First-principles data

monoclinic Mg$_2$ZnAl$_2$Si$_3$N$_8$ (Pm, No. 6) by SevenNet-l3i5 (machine-learned potential) -> shear modulus (Hill average) 95.21 GPa, Young's modulus (Hill average) 241.8 GPa, highest zone-centre vibration of the computed cell 959.1 cm⁻¹, energy of mixing from Zn3Al2Si3N8 and Mg3Al2Si3N8 in the Pm structure 0.161 meV/atom
hexagonal Sr-Ca compound SrCa$_7$ (P$\bar{6}$m2, No. 187) by DFT (PBEsol) -> shear modulus (Hill average) 9.65 GPa, Young's modulus (Hill average) 24.36 GPa, highest zone-centre vibration of the computed cell 154.3 cm⁻¹, energy of mixing from Sr and Ca in the P63/mmc structure 7.069 meV/atom, Poisson's ratio (Hill average) 0.262, longitudinal speed of sound in a polycrystal 4.060 km/s
trigonal GeSi$_2$C$_2$Sn (P3m1, No. 156) by PET-OMAD-S (machine-learned potential) -> shear modulus (Hill average) 63.49 GPa, Young's modulus (Hill average) 162.0 GPa, elastic constant C11 198.3 GPa, elastic constant C12 78.03 GPa, elastic constant C13 66.80 GPa, elastic constant C33 272.6 GPa
rhombohedral zinc cadmium tin oxide (ZnCdSn$_2$O$_6$) (R3, No. 146) by SevenNet-0 (machine-learned potential) -> shear modulus (Hill average) 34.06 GPa, Young's modulus (Hill average) 94.09 GPa, highest zone-centre vibration of the computed cell 571.9 cm⁻¹, energy of mixing from CdSnO3 and ZnSnO3 in the R-3 structure 9.263 meV/atom, Poisson's ratio (Hill average) 0.381, longitudinal speed of sound in a polycrystal 5.161 km/s
TaNb (P21/m) by PET-OMAD-S (machine-learned potential) -> shear modulus (Hill average) 22.88 GPa, Young's modulus (Hill average) 65.53 GPa, Poisson's ratio (Hill average) 0.432, longitudinal speed of sound in a polycrystal 3.850 km/s, transverse speed of sound in a polycrystal 1.331 km/s, elastic Debye temperature 173.2 K [experiment: Nb0.5Ta0.5 (alloy, Im-3m): Debye temperature = 261 K]
rhombohedral scandium aluminum indium oxide (Sc$_2$AlInO$_6$) (R3, No. 146) by MACE-MPA-0 (machine-learned potential) -> shear modulus (Hill average) 84.21 GPa, Young's modulus (Hill average) 216.5 GPa, highest zone-centre vibration of the computed cell 631.3 cm⁻¹, energy of mixing from ScInO3 and ScAlO3 in the R32 structure -5.074 meV/atom, Poisson's ratio (Hill average) 0.286, longitudinal speed of sound in a polycrystal 7.653 km/s
monoclinic hafnium titanium selenide (Hf$_3$TiSe$_8$) (C2/m, No. 12) by PET-MAD-S 1.6+D3(BJ) (machine-learned potential) -> shear modulus (Hill average) 23.93 GPa, Young's modulus (Hill average) 58.64 GPa
trigonal MgZnSSe (P3m1, No. 156) by PET-OMAD-S (machine-learned potential) -> shear modulus (Hill average) 21.27 GPa, Young's modulus (Hill average) 56.82 GPa, elastic constant C11 86.02 GPa, elastic constant C12 43.76 GPa, elastic constant C13 37.68 GPa, elastic constant C33 108.4 GPa
cubic yttrium lutetium nickel antimonide (YLu$_3$Ni$_4$Sb$_4$) (P$\bar{4}$3m, No. 215) by PET-OMat-S (machine-learned potential) -> shear modulus (Hill average) 63.90 GPa, Young's modulus (Hill average) 155.5 GPa, highest zone-centre vibration of the computed cell 209.4 cm⁻¹, energy of mixing from LuNiSb and YNiSb in the F-43m structure 1.413 meV/atom, Poisson's ratio (Hill average) 0.216, longitudinal speed of sound in a polycrystal 4.442 km/s
monoclinic Ta$_2$NbGe$_3$Si$_3$ (C2, No. 5) by MACE-MPA-0 (machine-learned potential) -> shear modulus (Hill average) 129.5 GPa, Young's modulus (Hill average) 322.5 GPa
triclinic ZrGe$_2$Si$_3$O$_{12}$ (P1, No. 1) by DFT (PBEsol) -> shear modulus (Hill average) 17.76 GPa, Young's modulus (Hill average) 42.72 GPa, highest zone-centre vibration of the computed cell 1094 cm⁻¹, Poisson's ratio (Hill average) 0.203, longitudinal speed of sound in a polycrystal 3.774 km/s, transverse speed of sound in a polycrystal 2.304 km/s
Ga5As4Sb (Cm) by PET-OMAD-S+D3(BJ) (machine-learned potential) -> shear modulus (Hill average) 36.12 GPa, Young's modulus (Hill average) 91.51 GPa, Poisson's ratio (Hill average) 0.267, Vickers hardness (empirical estimate) 5.455 GPa, longitudinal speed of sound in a polycrystal 4.519 km/s, transverse speed of sound in a polycrystal 2.549 km/s
PdPtGe (Pm) by PET-OMat-S (machine-learned potential) -> shear modulus (Hill average) 35.90 GPa, Young's modulus (Hill average) 100.4 GPa, Poisson's ratio (Hill average) 0.399, longitudinal speed of sound in a polycrystal 4.019 km/s, transverse speed of sound in a polycrystal 1.651 km/s, elastic Debye temperature 222.0 K
cubic Na$_4$Br$_3$Cl (Pm$\bar{3}$m, No. 221) by DFT (PBE) -> shear modulus (Hill average) 11.77 GPa, Young's modulus (Hill average) 29.58 GPa, energy of mixing from NaCl and NaBr in the Fm-3m structure 7.955 meV/atom, Poisson's ratio (Hill average) 0.257, longitudinal speed of sound in a polycrystal 3.530 km/s, transverse speed of sound in a polycrystal 2.019 km/s
cubic ruthenium germanide (RuGe) (Pm$\bar{3}$m, No. 221) by DFT (PBE) -> shear modulus (Hill average) 70.08 GPa, Young's modulus (Hill average) 189.2 GPa, elastic constant C11 389.7 GPa, elastic constant C12 120.2 GPa, elastic constant C44 43.80 GPa, Poisson's ratio (Hill average) 0.350
orthorhombic PtNiGeSi (Pmc2$_1$, No. 26) by PET-OMat-S (machine-learned potential) -> shear modulus (Hill average) 57.30 GPa, Young's modulus (Hill average) 152.4 GPa, Poisson's ratio (Hill average) 0.330, longitudinal speed of sound in a polycrystal 4.716 km/s, transverse speed of sound in a polycrystal 2.378 km/s, elastic Debye temperature 325.4 K